DFT results

1. Si2As2Se7 (space group Imm2): HSEsol calculated minimum direct band gap 2.39 eV, ρ_calc 3.50 g/cm^3
2. LaCuSi (space group P6₃/mmc, no. 194): PBE ρ_calc 5.91 g/cm^3, energy relative to competing phases -68 meV atom⁻¹, cohesive energy 4.72 eV atom⁻¹, density of states at the Fermi level 0.36 per eV per atom